HSE06 predicts that Pt4Ti3 (I4/mmm) (-1.6% uniaxial strain along [100]) has a lowest zone-center optical phonon frequency (negative if imaginary) of 66.39 cm-1.

HSE06 gives VAl2 (P6/mmm) a lowest zone-center optical phonon frequency (negative if imaginary) of -27.25 cm-1.

PET-OMat-S (machine-learned potential) gives RhAg2Ru3Mo2 (Amm2) a lowest zone-center optical phonon frequency (negative if imaginary) of 53.28 cm-1.

HSE06 gives RhIrBaO6 (P312) (+1% uniaxial strain along [0001], other dimensions held) a lowest zone-center optical phonon frequency (negative if imaginary) of 76.39 cm-1.

PBEsol gives Nb2PbSrO8 (C2/m) a lowest zone-center optical phonon frequency (negative if imaginary) of 64.02 cm-1, a mean electronic dielectric constant ε∞ of 3.777 and a static refractive index n(0) averaged over directions of 1.943.

r2SCAN gives Li2HgSiS3Se (Cm) a lowest zone-center optical phonon frequency (negative if imaginary) of 47.50 cm-1.

r2SCAN gives Al2S3 (I41md) a lowest zone-center optical phonon frequency (negative if imaginary) of 93.71 cm-1, a lattice thermal conductivity at 300 K, averaged over x, y and z of 8.280 W/(m·K), an in-plane (⊥ c) lattice thermal conductivity at 300 K of 8.570 W/(m·K), a c-axis lattice thermal conductivity at 300 K of 7.700 W/(m·K) and a κl,avg (300 K, no isotope scattering) of 8.323 W/(m·K).

r2SCAN gives galena (lead(II) sulfide) (+2% biaxial strain in the (111) plane) a lowest zone-center optical phonon frequency (negative if imaginary) of -40.80 cm-1.

r2SCAN predicts that MgRb2I4 (I4/mmm) (on the lattice of Cs2MgI4) has a lowest zone-center optical phonon frequency (negative if imaginary) of 25.38 cm-1, a mean electronic dielectric constant ε∞ of 3.012, a static refractive index n(0) averaged over directions of 1.736 and a refractive index difference ne − no of -0.037.

PBEsol predicts that YLa3O6 (P3m1) has a lowest zone-center optical phonon frequency (negative if imaginary) of 65.78 cm-1.

r2SCAN predicts that Al2Ga2P3Sb (Amm2) has a lowest zone-center optical phonon frequency (negative if imaginary) of 57.89 cm-1, a lattice thermal conductivity at 300 K, averaged over x, y and z of 27.32 W/(m·K) and a κl,avg (300 K, no isotope scattering) of 28.00 W/(m·K).

PBEsol predicts that Ti2MoSi2 (C2/m) has a lowest zone-center optical phonon frequency (negative if imaginary) of 38.02 cm-1.

HSE06 predicts that LaPdSi (P-6m2) (+2.4% uniaxial strain along [1-100]) has a lowest zone-center optical phonon frequency (negative if imaginary) of 101.1 cm-1.

PET-MAD-S 1.6 (machine-learned potential) gives half-Heusler PbAuSc a lowest zone-center optical phonon frequency (negative if imaginary) of 129.0 cm-1.

r2SCAN+D3(BJ) gives Bi2S2Se (R-3m) (+0.8% uniaxial strain along [1-100]) a lowest zone-center optical phonon frequency (negative if imaginary) of 41.96 cm-1.

PET-OMat-S (machine-learned potential) predicts that Nb3B4 (Immm) has a lowest zone-center optical phonon frequency (negative if imaginary) of 189.1 cm-1.